First-principles data

According to SCAN, AgAu2In (P4/mmm) (remark: doubtful: it includes the strain energy of another functional's geometry) has an excess enthalpy over a mechanical mixture of Pm-3m Ag3In and Pm-3m Au3In of -67.59 meV atom⁻¹.
According to SevenNet-0 (machine-learned potential), InAuAg2 (P4/mmm) (remark: doubtful: the cell and its end members may not have kept one structure) has an excess enthalpy over a mechanical mixture of Pm-3m Ag3In and Pm-3m Au3In of -30.86 meV atom⁻¹.